Simulation summary

- TaRbF₆ (space group Fm3̄m): GGA-PBEsol G_VRH 4.56 GPa, E_VRH 12.25 GPa, second-order elastic constant C11 33.57 GPa, second-order elastic constant C12 2.62 GPa, second-order elastic constant C44 1.35 GPa
- Cu₂SrSiS₄ (space group I4̄2m): SevenNet-0 (machine-learned potential) G_VRH 14.74 GPa, E_VRH 40.60 GPa, second-order elastic constant C11 95.49 GPa, second-order elastic constant C12 73.83 GPa, second-order elastic constant C13 48.89 GPa, second-order elastic constant C33 46.20 GPa
- Sr5MgSe6 (space group C2/m): PET-MAD-S 1.6 (machine-learned potential) G_VRH 30.71 GPa, E_VRH 75.85 GPa, highest Gamma-point phonon wavenumber of the calculated cell 197.6 cm-1, Poisson's ratio νH in the Hill approximation 0.235, polycrystalline longitudinal sound velocity 4.460 km/s, shear sound speed (polycrystalline) 2.625 km/s
- Zn₂Co₂Si (space group P3̄m1): MACE-MPA-0 (machine-learned potential) G_VRH 60.39 GPa, E_VRH 158.8 GPa, second-order elastic constant C11 235.4 GPa, second-order elastic constant C12 137.5 GPa, second-order elastic constant C13 80.86 GPa, second-order elastic constant C33 226.3 GPa